{"compound": "Pr2ErSi2", "space_group": "P4/mbm", "method": "r²SCAN", "mean energy of a set of vacancies [eV]": 1.88}
{"compound": "Hf5Sn4", "space_group": "P63/mcm", "method": "r²SCAN", "volume [Å³ per atom]": 22}